formula; symmetry; system; theory; averaged surface energy E_surf [J m⁻²]; average isotropic surface stress (positive = tensile) [N/m]
Cr₄CoNiS₈(100) surface; F-43m, #216; Cr₂S₄-terminated, with Co, Cr₂S₄ and Ni beneath and, on the other side, Ni-terminated, with Cr₂S₄ beneath; r2SCAN; 0.80; 0.3
CoNdGe₃(001) surface; I4mm, #107; Nd-terminated, with Ge beneath and, on the other side, Co-terminated, with 2 Ge beneath; r2SCAN; 1.48; 0.0